DFT results

LC-ωPBE-D3(BJ)/SMD//B3LYP-D4 predicts that the reaction H2O + Ti(OH)3(OTi(OH)3) → 2 Ti(OH)4 in aqueous solution (undissociated species, c = 1 mol/L, pure H2O as implicit solvent only) (remark: checked against only a few measurements) has a ΔG_rxn at 25 °C of 12.0 kJ mol⁻¹.

r2SCAN+rVV10 gives (benzene)(1,3-cyclohexadiene)ruthenium adsorbed on a full inhibitor layer of acetic acid (bound by AcOH → C2H3O2* + ½ H2; 7.6 per nm²) on bare (0001) face of ruthenium (simulation cell cross-section 1.57 nm²) a nearest-neighbor distance from the molecule's C to inhibitor H of 2.93 Å, a vertical distance of the precursor's Ru above the undisturbed layer's highest heavy atom of 4.8 Å and a net QTAIM (Bader) charge of the adsorbed species of 0.02 e.

rev-vdW-DF2//r2SCAN+rVV10 predicts that the reaction Mo(cht)(CO)3 → Mo(cht)(CO)2* + CO (Mo(cht)(CO)3 = tricarbonyl(cycloheptatriene)molybdenum) at a full inhibitor layer of acetylacetone (enol) (bound by Hacac + OH* → C5H7O2* + H2O; 3.6 per nm²) on amorphous Al2O3 with 7.2 OH per nm² (1.11 nm² cell) (remark: not checked against measurements; a surface atom is drawn up, over an unknown barrier; one patch of a glass that a learned potential made; the slab has a lower form) has an E(adsorbed products) − E(separated reactants) of 1.76 eV and a reaction energy from the separated reactants to the separated products of 2.05 eV.

r2SCAN + dilute-defect thermodynamics with r2SCAN vibrations predicts that a palladium antisite on the silicon site (PdSi) in hexagonal palladium silicide (P-62m) (site symmetry -62m, multiplicity 1) (remark: not checked against measurements; the vibrations may not be converged with the k-points; the crystal distorts easily, so it may depend on the cell; may be far off, as the crystal is nearly unstable) has a log10 c_eq (per lattice site) at 400 °C, stoichiometric composition of -26.2, a log10 of the equilibrium defect site fraction (per lattice site) at 400 °C, 0.2 at.% Pd excess of -17.5 and a log10 of the equilibrium defect site fraction (per lattice site) at 400 °C, 0.2 at.% Si excess of -36.2.